DFT results

HSE06 on r²SCAN geometries predicts that an In atom (bonded to 6 O; 3.94 Å from the defect) at an O vacancy holding one H (charge +1; as H on metal; the missing O was bonded to 1 In, 2 Ga and 1 Zn; nearest metals Zn at 2.0 Å, Ga at 2.2 Å, In at 2.3 Å, Zn at 3.3 Å and Ga at 3.4 Å) in InGaZnO4 (amorphous) (remark: such values missed their lab check, which had only other elements; a learned potential made the glass; includes a lasting rearrangement of the glass) has a ¹¹⁵In nuclear quadrupole coupling constant (C_Q) of -196 MHz. PBEsol on HSE06 geometries predicts that a C-for-Al substitution complexed with the H interstitial (C_Al–H_i) in alpha-alumina (charge +1, spin 1/2, about C1 symmetry, nucleus: Al with 6 O at 1.76 to 2.17 Å, 3.14 Å from the atom with the most spin) (remark: this charge is never the stable one; the isotropic part lacks core polarization) has an a_iso(²⁷Al) of 19.2 MHz and a ²⁷Al anisotropic hyperfine constant b (A∥ = a + 2b) of 1.57 MHz. rev-vdW-DF2 gives the reaction CH3N* → CH3* + N* on Al-terminated RuAl(100) a length of the breaking C-N bond in the transition state of 2.05 Å, a magnitude of the TS imaginary frequency with the slab atoms held fixed of 540 cm-1, a q_Bader(ads) at the TS of -1.90 e and a ZPVE correction to the forward barrier height of -0.11 eV. HSE06 on r²SCAN+rVV10 geometries gives Pca2₁ Hf0.5Zr0.5O2 with Gd on 6.25% and Ta on 6.25% of the cation sites (0 GPa, one Hf14Zr14Gd2Ta2O64 quasirandom supercell, spatially uniform +P to −P switching, tetragonal pathway) (remark: 4f levels left out) a calculated band gap (at the transition state) of 5.47 eV. r²SCAN+rVV10//PBE0-D3(BJ) predicts that the gas-phase reaction Ru(CH3)Cp(CO)2 → Ru(CH3)Cp(CO) + CO (remark: the same calculation in ωB97M-V missed its lab check) has a molar enthalpy of reaction at 298 K of 235.7 kJ/mol. scalar-relativistic Hartree-Fock gives a system of two uncharged O atoms in free space (zero of energy at infinitely separated atoms, lowest electronic state obtained) (remark: not checked against measurements) a potential energy of interaction with the atoms 0.8 Å apart of 16.90 eV, a potential energy of interaction with the atoms 0.9 Å apart of 5.658 eV, a potential energy of interaction with the atoms 1 Å apart of 0.526 eV and a potential energy of interaction with the atoms 1.1 Å apart of -1.333 eV. scalar-relativistic CCSD(T) predicts that the He–Se pair (neutral atoms, isolated) (head-on approach along the lowest potential curve found, at the stated c.m. energy) (remark: not checked against measurements) has a distance of closest approach at 1 eV of 1.926 Å, a distance of closest approach at 3 eV of 1.341 Å, a distance of closest approach at 10 eV of 1.036 Å, a distance of closest approach at 30 eV of 0.818 Å, a distance of closest approach at 100 eV of 0.593 Å and a distance of closest approach at 300 eV of 0.3943 Å. HSE06 + Boltzmann transport with a constant relaxation time predicts that Al11 La3 (#71) (r2SCAN-optimized geometry with lattice parameters a < b < c) (remark: the same calculation in r2SCAN missed its lab check on Hall coefficients for a constant mean free path; the mean Hall coefficient's sign depends on the scattering that is assumed) has an ordinary low-field Hall coefficient RH for B ∥ a at 295 K (negative for electrons) of -2.79 ×10⁻¹⁰ m³/C, an ordinary low-field Hall coefficient RH for B ∥ b at 295 K (negative for electrons) of 1.66 ×10⁻¹⁰ m³/C, a weak-field ordinary Hall constant at 295 K for a c-axis field (positive if hole-like) of 1.46 ×10⁻¹⁰ m³/C and an ordinary ⟨RH⟩ (295 K, B → 0, orientation average) of 0.111 ×10⁻¹⁰ m³/C. scalar-relativistic ωB97M-V predicts that the Ca–Ru pair (neutral atoms, isolated) (zero of energy at infinitely separated atoms, lowest electronic state obtained) (remark: not checked against measurements) has a potential energy of interaction with the atoms 2 Å apart of -0.423 eV. harmonic transition-state theory on RPBE//rev-vdW-DF2 predicts that the reaction N2* → 2 N* on Ru(0001) precovered with 11.8 O per nm² (1.02 nm² cell) has a log10 of the reverse rate coefficient in s⁻¹ per surface site at 300 °C, for unit coverages of the reacting species of -9.7 and a decadic logarithm of the reactive sticking coefficient at 300 °C in the absence of blocking by the layer of -36.2. rev-vdW-DF2//r²SCAN+rVV10 gives the reaction RuO4 → RuO3* + O* at a full inhibitor layer of isopropanol (bound by iPrOH → C3H7O* + ½ H2; 5.0 per nm²), less one molecule per cell, on bare TiN(100) slab (slab cell with a surface area of 1.78 nm²) (remark: not checked against measurements; its electronic state is in doubt; other bonds change too) an energy of the adsorbed products relative to the separated reactants of -6.89 eV. PBEsol ΔSCF on r²SCAN+rVV10 geometries gives a C atom (in C6H16HfN2; bonded to 2 H, N and C; C-N 1.49 Å, C-C 1.53 Å) of the adsorbed product of the step O-H* + O-Hf(NEtMe)3* → (O)2Hf(NEtMe)2* + HNEtMe (earlier: Hf(NEtMe)4 binds at O-H and loses NEtMe as HNEtMe) on hydroxylated m-HfO2(-111) slab with 2.3 singly coordinated and 2.3 bridge-bonded OH groups per nm² of surface (0.76 nm⁻² coverage) (remark: its lab check passed, but had no case like this; the product may have lower forms) a C 1s core-electron binding energy (CEBE) from the adsorbate-free substrate's vacuum level on a scale anchored to one measured line of 289.89 eV.